- Ir self-diffusion along the Σ5 (001) twist grain boundary in fcc Ir: RPBE (remark: the same calculation in r2SCAN missed its lab check; may depend on the cell's width) self-interstitial formation energy in Ir 2.41 eV